First-principles data

compound	space group	system	theory	remark	result
a parallel bilayer of Bi2Se3 on InSe sliding from AbbA BcAbC to AbbA CaBcA stacking	-	sites lettered from the bottom, anions in capitals, strained to a common lattice	r²SCAN+rVV10	not checked against measurements	lattice constant 4.071 Å; biaxial strain of the InSe layer 1.66 %; biaxial strain of the Bi2Se3 layer -1.35 %; change in the electrostatic potential step (vacuum above minus below) 2.8 mV; switchable 2D polarization (half the magnitude of the change in the vertical dipole per area) 0.012 pC/m; interlayer binding energy (in AbbA CaBcA stacking) 16.28 meV/Å²
gaseous GeMe2I	-	name: iododimethylgermanium	ωB97X-D3(BJ)	-	Hirshfeld charge on the Ge atom 0.28 e; Hirshfeld charge on each methyl ligand -0.06 e; Hirshfeld charge on the I atom -0.14 e; Hirshfeld spin population on the Ge atom 0.66; Hirshfeld spin population on each methyl ligand 0.1; Hirshfeld spin population on the I atom 0.13
ZrNiP2	P4/nmm	r2SCAN-optimized geometry	PBEsol	-	product ρλ of resistivity and mean free path (constant mean free path, along a) 15.2 ×10⁻¹⁶ Ω m²; product ρλ of resistivity and mean free path (constant mean free path, along c) 53.6 ×10⁻¹⁶ Ω m²; product ρλ of resistivity and mean free path (constant mean free path, from the conductivity's mean over directions) 19.9 ×10⁻¹⁶ Ω m²
a 5-atom Rh cluster on Si(111), with one CH3 on each top Si atom	-	lowest form found, unreacted with the surface	rev-vdW-DF2	the same calculation in r2SCAN+rVV10 missed its lab check; may include a change of the surface itself; an atom lies within the surface; includes the cost of raising sunken adatoms to the surface; rests on an intact structure that is metastable against reacting with the surface	energy to detach one atom as an isolated adatom -0.01 eV
one ruthenium atom on an unsupported 1H-WS2 monolayer with a pair of sulfur vacancies stacked directly above one another in the two faces	-	at the site where it adsorbs	r²SCAN+rVV10	this method missed its lab check	distance from the sheet's mid-plane 1.99 Å
amorphous InGaZnO_x (In/Ga/Zn molar ratio 1/3/2)	-	Zn atom (neighbours O at 1.92, 1.97 and 2.31 Å; H at 1.57 Å; nearest metal Zn at 2.93 Å; 1.57 Å from the defect) at an O vacancy holding one H (charge -1; as H on metal; the missing O was bonded to 1 In, 1 Ga and 1 Zn; nearest metals Zn at 1.8 Å, In at 2.3 Å, Ga at 2.8 Å, Zn at 3.2 Å and Ga at 3.5 Å)	HSE06 ΔSCF on r²SCAN geometries	not checked against measurements; a learned potential made the glass; metals trap two of the electrons, and in HSE06 such forms are almost never as stable as charge +1; includes a lasting rearrangement of the glass; without the cell's charged background, about 0.2 eV higher per unit of positive charge	core-level Zn 2p binding-energy shift (relative to its element's mean in the defect-free film) 0.19 eV
the gas-phase dissociative ionization e⁻ + InBr3(PMe3) → InBr2(PMe3) + Br⁺ + 2 e⁻	-	-	ωB97M-V//ωB97X-D3(BJ)	not checked against measurements	thermochemical threshold energy at 0 K 15.17 eV
precursor complex for the gas-phase TaI5 + SiF2 → Ta(SiF2I)I4 insertion	-	S = 0	PBE0-D3(BJ)//ωB97X-D3(BJ)	not checked against measurements	enthalpy at 298 K relative to the separated reactants -39.3 kJ/mol